When a suspended 0.47 nm diameter [100]-oriented nanowire of Al3Hf (space group #139) (D022, Al3Hf per repeat unit, i.e. 4 atoms) is calculated with r2SCAN meta-GGA (remark: magnetic here, unlike the bulk, perhaps spuriously), the mean change in bond length on relaxing from the ideal cut is -5.0 % and the largest distance between nuclei across the wire is 2.7 Å.
We ran r2SCAN meta-GGA on a suspended 0.98 nm diameter [2-1-10]-oriented nanowire of Pd2Al3 (space group #164) (modeled as a periodic Al12Pd8 cell of 20 atoms) and found that its mean change in bond length on relaxing from the ideal cut is -1.1 % and its largest distance between nuclei across the wire is 9.3 Å.
When a suspended 0.76 nm diameter [100]-oriented nanowire of TaC (space group #225) (modeled as a periodic Ta9C9 cell of 18 atoms) is calculated with r2SCAN meta-GGA, the mean change in bond length on relaxing from the ideal cut is -1.3 % and the largest distance between nuclei across the wire is 6.3 Å.
When a suspended 1.02 nm diameter [100]-oriented nanowire of Nb3Al (space group #223) (modeled as a periodic Al6Nb18 cell of 24 atoms) is calculated with r2SCAN meta-GGA (remark: magnetic here, unlike the bulk, perhaps spuriously), the mean change in bond length on relaxing from the ideal cut is -2.3 % and the largest distance between nuclei across the wire is 9.0 Å.